DFT results

Task: estimate the r²SCAN result for the (0 1 0) face of HgZn$_2$SSe$_2$ (Cm, monoclinic) (thickness t = 6.0 Å).
Answer: surface energy γ 0.38 J m-2